Computed values

crystal; case; functional; remark; result
BiInSe2Te; sheet; revTPSS; -; work function 5.84 eV
Sn₂S₂SeTe; sheet; HSE06 hybrid DFT; doubtful: the step to a band edge, which was taken from another method's bands, may not hold here; electron affinity 5.14 eV